Computed values

A periodically ordered alloy containing 1 Ga_Si per 16 Si lattice sites in Si (Fd-3m) (charge-neutral Si15Ga cell with F-43m symmetry, sheared on the (111) plane in the [11-2] direction, remaining stresses relaxed to zero) was studied in r²SCAN, where its shear stress based on instantaneous area at a shear strain γ of 42% equals 8.35 GPa and its shear stress based on instantaneous area at a shear strain γ of 45.5% equals 7.98 GPa.
hexagonal AlN (P6_3mc) (B4 structure, shear plane (0001), shear direction [1-100], other stresses relaxed to a constant 2 GPa hydrostatic tension, stress and strain as increments from the hydrostatic state) was studied in GGA-PBEsol, where its shear stress based on instantaneous area at a shear strain γ of 1.4% equals 1.54 GPa, its shear stress based on instantaneous area at a shear strain γ of 3.5% equals 3.84 GPa, its shear stress based on instantaneous area at a shear strain γ of 7% equals 7.48 GPa, its shear stress based on instantaneous area at a shear strain γ of 10.5% equals 10.7 GPa, its shear stress based on instantaneous area at a shear strain γ of 14% equals 13.5 GPa and its shear stress based on instantaneous area at a shear strain γ of 17.5% equals 15.8 GPa.